Simulation summary

Crystal, Case, Functional, Remark, Result
amorphous Al2O3 surface bearing 7.2 OH groups per nm², "reaction O-H* + Ru(C6H6)(chd) → O-Ru(C6H6)(chd·H)* (Ru(C6H6)(chd) = (benzene)(1,3-cyclohexadiene)ruthenium), slab cell with a surface area of 1.11 nm²", r2SCAN+rVV10, this method missed its lab check on barriers; a lower path may exist; one patch of a glass that a learned potential made; other bonds change too; the slab has a lower form, apparent activation energy relative to the separated reactants -0.15 eV
bare W(110), "reaction [C6H4N3]H* + Hf(NMe2)4 → [C6H4N3]Hf(NMe2)3* + HNMe2 (Hf(NMe2)4 = tetrakis(dimethylamido)hafnium) at a full inhibitor layer of benzotriazole (bound by benzotriazole → C6H5N3*; 2.0 per nm²), 1.48 nm² cell", optB88-vdW//r2SCAN+rVV10, not checked against measurements, "apparent activation energy relative to the separated reactants -0.83 eV; barrier height measured from the adsorbed state 0.42 eV; reaction energy with the products still adsorbed, referenced to the separated reactants -1.66 eV; ΔE_rxn (separated reactants → separated products) -0.93 eV"
amorphous Si3N4 with 4.3 NH2 and 4.3 NH per nm², "reaction N-H* + RuCpEt(CO)2 → N-RuEt(CO)2* + CpH (RuCpEt(CO)2 = dicarbonyl(cyclopentadienyl)(ethyl)ruthenium) at a full inhibitor layer of acetic acid (bound by AcOH + NH2* → C2H3O2* + NH3; 4.3 per nm²), 1.16 nm² cell", HSE06-D3(BJ)//r2SCAN+rVV10, not checked against measurements; its edge-sharing tetrahedra may be unusually reactive; one patch of a glass that a learned potential made; the slab has a lower form, "apparent activation energy relative to the separated reactants 2.15 eV; barrier height measured from the adsorbed state 2.98 eV; increase in TS energy caused by the inhibitor, relative to the uninhibited surface, each at its best site 1.34 eV; reaction energy with the products still adsorbed, referenced to the separated reactants 1.29 eV; ΔE_rxn (separated reactants → separated products) 1.57 eV"
"methylated amorphous SiO2 (a model of SiOCH), with 2.8 Si-CH3 and 1.4 OH per nm²", "reaction [C4H7O2]* + Ru(tmm)(CO)3 → [C4H7O2]Ru(tmm)(CO)2* + CO (Ru(tmm)(CO)3 = tricarbonyl(trimethylenemethane)ruthenium) at a full inhibitor layer of butanoic acid (bound by nPrCOOH + OH* → C4H7O2* + H2O; 0.7 per nm²), 1.45 nm² cell", ωB97M-V//r2SCAN+rVV10, not checked against measurements; an unconfirmed saddle; one patch of a glass that a learned potential made; the slab may have a lower form, apparent activation energy relative to the separated reactants 1.30 eV; barrier height measured from the adsorbed state 1.90 eV